a-SiO2 with a surface OH coverage of 4.1 per nm², reaction O-H* + MoO2Cl2 → O-MoO2Cl* + HCl at a full inhibitor layer of (dimethylamino)trimethylsilane (bound by SiMe3(NMe2) + H* → SiC3H9* + C2H7N; 2.8 per nm²), less one molecule per cell,, in-plane cell area 1.45 nm²; r2SCAN+rVV10 (remark: not checked against measurements; one patch of a glass that a learned potential made; the slab has a lower form); transition-state energy (relative to the separated reactants): 0.29 eV; activation barrier (from the adsorbed state): 0.80 eV; reaction energy (from the separated reactants to the adsorbed products): -0.15 eV; reaction energy (from the separated reactants to the separated products): 0.21 eV
bare Ru(0001), reaction Ru(chd)(CO)3 → Ru(chd)(CO)2* + CO* (Ru(chd)(CO)3 = tricarbonyl(1,3-cyclohexadiene)ruthenium) at a full inhibitor layer of bis(dimethylamino)dimethylsilane (bound by SiMe2(NMe2)2 → SiC6H17N2* + ½ H2; 1.9 per nm²), less one molecule per cell,, 1.57 nm² cell; optB88-vdW//r2SCAN+rVV10 (remark: not checked against measurements; an unconfirmed saddle); transition-state energy (relative to the separated reactants): -3.02 eV; activation barrier (from the adsorbed state): 0.01 eV; shift of the transition-state energy by the inhibitor (inhibited less uninhibited surface, each at its best site): 0.20 eV
a-Al2O3 with a surface OH coverage of 7.2 per nm², reaction O-H* + WCl5 → O-WCl4* + HCl at a full inhibitor layer of bis(dimethylamino)dimethylsilane (bound by SiMe2(NMe2)2 + H* → SiC4H12N* + C2H7N; 1.8 per nm²), less one molecule per cell,, in-plane cell area 1.11 nm²; rev-vdW-DF2//r2SCAN+rVV10 (remark: not checked against measurements; one patch of a glass that a learned potential made; the slab has a lower form); transition-state energy (relative to the separated reactants): -1.09 eV; activation barrier (from the adsorbed state): 0.59 eV; shift of the transition-state energy by the inhibitor (inhibited less uninhibited surface, each at its best site): 0.11 eV; reaction energy (from the separated reactants to the adsorbed products): -1.83 eV; reaction energy (from the separated reactants to the separated products): -1.45 eV
bare molybdenum(110), reaction MoO2Cl2 → MoOCl2* + O* at a full inhibitor layer of methanesulfonic acid (bound by MeSO3H → CH3SO3* + ½ H2; 5.9 per nm²), in-plane cell area 1.54 nm²; rev-vdW-DF2//r2SCAN+rVV10 (remark: not checked against measurements; an inhibitor lifts off the surface, over an unknown barrier; includes a rearrangement of the surface; the inhibitors move aside, over an unknown barrier; the top may be a constrained point on the way into the layer); transition-state energy (relative to the separated reactants): 0.65 eV; shift of the transition-state energy by the inhibitor (inhibited less uninhibited surface, each at its best site): 5.29 eV
bare tungsten(110), reaction HfCp(NMe2)3 → C11H22HfN3* + H* (by C-H scission; HfCp(NMe2)3 = (cyclopentadienyl)tris(dimethylamido)hafnium) at a full inhibitor layer of butanal (bound by butanal → C4H7O* + ½ H2; 4.0 per nm²), less one molecule per cell,, in-plane cell area 1.48 nm²; optB88-vdW//r2SCAN+rVV10 (remark: not checked against measurements); transition-state energy (relative to the separated reactants): -0.45 eV; activation barrier (from the adsorbed state): 0.70 eV; shift of the transition-state energy by the inhibitor (inhibited less uninhibited surface, each at its best site): 2.07 eV
clean TiN(100) surface, reaction Ru(C6H6)(chd) → Ru(chd)* + C6H6* (Ru(C6H6)(chd) = (benzene)(1,3-cyclohexadiene)ruthenium) at a full inhibitor layer of acetylacetone (enol) (bound by Hacac → C5H7O2* + ½ H2; 3.4 per nm²), in-plane cell area 1.78 nm²; rev-vdW-DF2//r2SCAN+rVV10 (remark: not checked against measurements; a structure isn't fully relaxed; a surface atom is drawn up, over an unknown barrier; from a constrained structure, not a true saddle; its electronic state is in doubt); transition-state energy (relative to the separated reactants): 5.78 eV; activation barrier (from the adsorbed state): 6.30 eV; shift of the transition-state energy by the inhibitor (inhibited less uninhibited surface, each at its best site): 6.47 eV
hydroxylated monoclinic ZrO2(-111) with 4.5 bridging OH nm⁻², reaction HfCl4 → HfCl3* + Cl*, in-plane cell area 1.33 nm²; rev-vdW-DF2//r2SCAN+rVV10 (remark: r2SCAN+rVV10 missed its lab check on barriers; an unconfirmed saddle; the saddle may be that of another motion); transition-state energy (relative to the separated reactants): -1.68 eV
a-SiOₓ (x = 1.75, Si40O70 model), reaction Si-O + H2O → Si-OH + H-O of one molecule with one Si-O bond, one typical bond, r = 1.62 Å, θ(Si–O–Si) = 125°, nearest neighbors of attacked Si: 4 O, of leaving O: 2 Si; rev-vdW-DF2 on r2SCAN+rVV10 geometries (remark: barely checked against measurements; the glass is a bond-switching model; probably about 0.2 eV too low, to judge by coupled cluster on molecules; the highest of 2 saddles); transition-state energy (relative to the free gas and the empty glass): 1.24 eV; activation barrier (from the molecule's lowest state beside the bond): 1.64 eV
a-Si3N4 with 4.3 NH2/nm² and 4.3 NH/nm², reaction [C2H2O2]H* + RuO4 → [C2H2O2]ORuO2(OH)* at a full inhibitor layer of acetic acid (bound by AcOH + NH2* → C2H3O2* + NH3; 4.3 per nm²), in-plane cell area 1.16 nm²; r2SCAN+rVV10 (remark: not checked against measurements; from a constrained structure, not a true saddle; its edge-sharing tetrahedra may be unusually reactive; one patch of a glass that a learned potential made; the slab has a lower form); transition-state energy (relative to the separated reactants): 0.31 eV; activation barrier (from the adsorbed state): 0.98 eV
a-HfO2 with a surface OH coverage of 6.7 per nm², reaction O-H* + HfCp2Me2 → O-Hf(C5H5)2Me* + CH4 (HfCp2Me2 = bis(cyclopentadienyl)dimethylhafnium) at a full inhibitor layer of butanethiol (bound by BuSH + OH* → C4H9S* + H2O; 3.3 per nm²), less one molecule per cell,, in-plane cell area 1.19 nm²; r2SCAN+rVV10 (remark: not checked against measurements; one patch of a glass that a learned potential made; the top may be a constrained point on the way into the layer); transition-state energy (relative to the separated reactants): -0.39 eV; shift of the transition-state energy by the inhibitor (inhibited less uninhibited surface, each at its best site): 0.05 eV
clean Si(111)-2×2 with adatoms, reaction NH3(g) → NH2* + H* (dissociative adsorption; NH2 goes to the Si adatom and H to the Si rest atom) at an adatom and the nearest rest atom (bare Si and bare Si), 1.54 nm² cell; HSE06-D3(BJ)//r2SCAN+rVV10 (remark: r2SCAN+rVV10 missed its lab check on barriers; a spin crossing wasn't calculated); transition-state energy (relative to the separated reactants): -0.32 eV; reverse barrier: 1.84 eV
amorphous WO3 slab with a surface OH density of 4.1 per nm², modeling the native oxide on tungsten, reaction [C2H5O]* + MoO2Cl2 → Cl* + [C2H5O]MoO2Cl at a full inhibitor layer of ethanol (bound by EtOH + OH* → C2H5O* + H2O; 3.4 per nm²), in-plane cell area 1.46 nm²; rev-vdW-DF2//r2SCAN+rVV10 (remark: not checked against measurements; from a constrained structure, not a true saddle; one patch of a glass that a learned potential made; the products lie above the transition state); transition-state energy (relative to the separated reactants): 1.30 eV
amorphous Si2N2O substrate exposing 1.7 NH2, 3.4 OH and 3.4 NH sites per square nanometer, reaction O-[C3H9Si]* + HfCl4 → O-HfCl3* + [C3H9Si]Cl at a full inhibitor layer of (dimethylamino)trimethylsilane (bound by SiMe3(NMe2) + H* → SiC3H9* + C2H7N; 2.5 per nm²), less one molecule per cell,, in-plane cell area 1.18 nm²; rev-vdW-DF2//r2SCAN+rVV10 (remark: not checked against measurements; its edge-sharing tetrahedra may be unusually reactive; one patch of a glass that a learned potential made; the slab has a lower form); transition-state energy (relative to the separated reactants): 0.77 eV; activation barrier (from the adsorbed state): 1.61 eV; reaction energy (from the separated reactants to the adsorbed products): -0.58 eV; reaction energy (from the separated reactants to the separated products): -0.21 eV
hydrogenated amorphous silicon carbonitride (SiCN:H) with 21% H (modelled as Si46N32C26H28), reaction Si-C + NH3 → Si-NH2 + H-C of one molecule with one Si-C bond, at one 1.91 Å bond picked as typical, with the attacked Si bonded to 2 N and 2 C, and the leaving C to 4 Si at angles of 98°, 118° and 137° to the bond; r2SCAN on r2SCAN+rVV10 geometries (remark: barely checked against measurements; the glass is a bond-switching model; this glass's gap and easiest reactions may be those of defects; probably about 0.2 eV too low, to judge by coupled cluster on molecules); transition-state energy (relative to the free gas and the empty glass): 2.59 eV; activation barrier (from the molecule's lowest state beside the bond): 2.85 eV
fluorinated silica glass (SiOF) at 7 at.% F (simulated as Si36F8O68), reaction Si-F + H2 → Si-H + HF of one molecule with one Si-F bond, one 1.59 Å bond selected for low TS energy, d(Si–F) = 1.59 Å and d(Si–O) = 1.60, 1.60, 1.62 Å at the attacked Si, leaving F bonded to 1 Si; r2SCAN+rVV10 (remark: barely checked against measurements; the glass is a bond-switching model; probably about 0.2 eV too low, to judge by coupled cluster on molecules); transition-state energy (relative to the free gas and the empty glass): 2.45 eV; activation barrier (from the molecule's lowest state beside the bond): 2.58 eV
bare copper(111), reaction Ru(EtCp)2 → C14H17Ru* + H* (by C-H scission; Ru(EtCp)2 = bis(ethylcyclopentadienyl)ruthenium) at a full inhibitor layer of pyrrole (bound by pyrrole → C4H4N* + ½ H2; 4.0 per nm²), in-plane cell area 1.48 nm²; r2SCAN+rVV10 (remark: not checked against measurements); transition-state energy (relative to the separated reactants): 1.04 eV; activation barrier (from the adsorbed state): 2.05 eV; shift of the transition-state energy by the inhibitor (inhibited less uninhibited surface, each at its best site): 1.08 eV
Si36N22C28H54 model of a-SiCN:H at 39 at% H, reaction Si-CH3 + CH3OH → Si-OCH3 + CH4 of one molecule with one Si-CH3 bond, one bond selected for low E_TS, r = 1.87 Å, θ(Si–C–X) = 109°/110°/114°, nearest neighbors of attacked Si: 2 N and 2 C, of leaving C: 3 H and 1 Si; r2SCAN+rVV10 (remark: barely checked against measurements; the glass is a bond-switching model; probably about 0.2 eV too low, to judge by coupled cluster on molecules); transition-state energy (relative to the free gas and the empty glass): 1.23 eV; activation barrier (from the molecule's lowest state beside the bond): 1.63 eV
hydrogenated silicon nitride glass (SiN:H, H atomic fraction 20%) represented by Si44N62H26, reaction Si-N + H2S → Si-SH + H-N of one molecule with one Si-N bond, minimum from a search over such bonds; r2SCAN on r2SCAN+rVV10 geometries (remark: barely checked against measurements; the glass is a bond-switching model; probably about 0.2 eV too low, to judge by coupled cluster on molecules; includes a lasting rearrangement of the glass); transition-state energy (relative to the free gas and the empty glass): 0.55 eV
vitreous Zn2SiO4, reaction Si-O + HF → Si-F + H-O of one molecule with one Si-O bond, scission of one typical 1.63 Å bond, first shell of attacked Si: 4 O, of departing O: 1 Si + 2 Zn, O-centered angles involving this bond 122° and 129°; rev-vdW-DF2 on r2SCAN+rVV10 geometries (remark: barely checked against measurements; a learned potential made the glass; other bonds change too; probably about 0.2 eV too low, to judge by coupled cluster on molecules; the search is unsure in glasses with a metal; a higher saddle may lie on the way); transition-state energy (relative to the free gas and the empty glass): 1.50 eV
adsorbate-free Si(001)-2×1 with one Sb atom on the nearest crystallographically similar top site not bonded to the site, reaction PH3(g) → PH2* + H* (dissociative adsorption) at the two atoms of one dimer (bare Si and bare Si), in-plane supercell area 2.36 nm²; r2SCAN+rVV10 (remark: this method missed its lab check on barriers); transition-state energy (relative to the separated reactants): -0.57 eV; reverse barrier: 1.87 eV
Si40C44H60 model of a-SiC:H at 42 at% H, reaction Si-C + NH3 → Si-NH2 + H-C of one molecule with one Si-C bond, at one typical 1.91 Å bond of the attacked SiC4 unit, leaving-group C attached to 1 H and 3 Si, its other bonds at 107°, 111° and 115° to this one; rev-vdW-DF2 on r2SCAN+rVV10 geometries (remark: barely checked against measurements; the glass is a bond-switching model; probably about 0.2 eV too low, to judge by coupled cluster on molecules); transition-state energy (relative to the free gas and the empty glass): 3.80 eV; activation barrier (from the molecule's lowest state beside the bond): 1.82 eV
amorphous SiBCN with 8% H (modelled as Si28B24N54C8H10), reaction B-C + H2O → B-OH + H-C of one molecule with one B-C bond, lowest found in a search over such bonds; rev-vdW-DF2 on r2SCAN+rVV10 geometries (remark: barely checked against measurements; the glass is a bond-switching model; this glass's gap and easiest reactions may be those of defects; probably about 0.2 eV too low, to judge by coupled cluster on molecules; the molecule may have easier ways to react); transition-state energy (relative to the free gas and the empty glass): -0.04 eV
sp²-bonded amorphous BN, reaction B-N + NH3 → B-NH2 + H-N of one molecule with one B-N bond, mean value for 3 representative bonds; r2SCAN+rVV10 (remark: barely checked against measurements; the glass is a bond-switching model; probably about 0.2 eV too low, to judge by coupled cluster on molecules; at some sites the attacked bond doesn't fully break); transition-state energy (relative to the free gas and the empty glass): 1.78 eV